- CaSc2CO2 (No. 139): r²SCAN (remark: doubtful) harmonic mean of the directional hole effective masses 0.471 m_e